Simulation summary

When the (100) surface of ordered Cs0.5Rb0.5HCl2 (space group I422, tetragonal) (7.2 Å thick film) is calculated with hybrid DFT (HSE06), the E_surf is 0.06 J/m².
When TiTa5Al2C4 (space group P-3m1) is calculated with DFT (PBEsol), the compression modulus is 226 GPa.
We ran DFT (r2SCAN) on the (11-20) surface of W6Ag (space group R-3, rhombohedral) (11.9 Å thick film) and found that its average DOS within approximately ±0.2 eV of the Fermi level is 0.773 states/eV per atom.
We ran DFT (PBEsol) on the (100) surface of WRu3 (space group I4/mmm, tetragonal) (7.6 Å thick film) and found that its average DOS within approximately ±0.2 eV of the Fermi level is 1.234 states/eV per atom.
When ordered Sn0.5Ge0.25Si0.25 (space group Pm, monoclinic) is calculated with N12 (remark: doubtful: it includes the strain energy of another functional's geometry), the ΔHf is 0.14 eV/atom.
We ran hybrid DFT (HSE06) on wurtzite InSb (space group P63mc) and found that its calculated largest energy gap near the Fermi level is 0.393 eV and its calculated E_LUMO − E_HOMO is 0.393 eV. In the lab, InSb (sphalerite, F-43m) shows a band gap of 0.18 eV (at Γ).
When Fe2CoPtNi2 (space group P4mm, tetragonal) is calculated with DFT (PBEsol), the cell length a is 2.570 Å, the unit-cell parameter c is 10.56 Å, the D_calc is 11.50 g/cm3, the mean nearest-neighbor separation is 2.497 Å and the separation of the closest pair of atoms is 2.475 Å.
We ran DFT (PBEsol) on the (110) surface of CsFe2Se3 (space group Cmcm, orthorhombic) (7.4 Å thick film) and found that its E_surf is 0.14 J/m².
We ran AM05 on the (100) surface of LaZrSi (space group P4/nmm, tetragonal) (10.6 Å thick film) (remark: doubtful: it includes the strain energy of another functional's geometry) and found that its E_surf is 1.41 J/m².
We ran PBE0 on V4Co5Sb5 (space group I-4, tetragonal) and found that its calculated largest energy gap near the Fermi level is 2.018 eV and its calculated E_LUMO − E_HOMO is 2.018 eV.
We ran DFT (PBEsol) on the (10-11) surface of Pt6Zn8Al (space group R-3, rhombohedral) (11.7 Å thick film) and found that its average DOS within approximately ±0.2 eV of the Fermi level is 0.366 states/eV per atom.
We ran optPBE-vdW on a Ru_Si center in orthorhombic silicon diselenide (1-in-12 replacement) (remark: doubtful: it includes the strain energy of another functional's geometry) and found that its substitutional energy is 2.04 eV.